When YReNSeF₂ [#166] is calculated with r2SCAN+rVV10, the density ρ is 6.51 g cm⁻³, the ΔE vs. competing phases is 118 meV per atom and the cohesive energy (E_coh) is 5.89 eV/atom.